Q: What does PBEsol ΔSCF on r²SCAN geometries give for a Pt atom (bonded to 1 O at 2.00 Å and 9 Pt at 2.61 to 2.99 Å; bonded to the added O; 2.3 Å into the electrode from the electrode's outer plane) at interstitial O (2.9 Å into the electrode from the electrode's outer plane) in a stack of Pt(111)/a-HfO2/Pt(111) (remark: atoms' shifts narrowly missed their lab check; one small model of the interface; the stack has a lower, rebuilt form; includes a wider rearrangement of the stack)?
A: The Pt 4f core-electron binding energy (CEBE) minus its mean inside the electrode without the defect is 0.40 eV, the Pt 4f core-level shift in the initial-state approximation, relative to the average for atoms inside the electrode in the absence of the defect is 0.29 eV and the Pt 4f CLS, final-state part (ref. electrode interior mean, no defect) is 0.11 eV.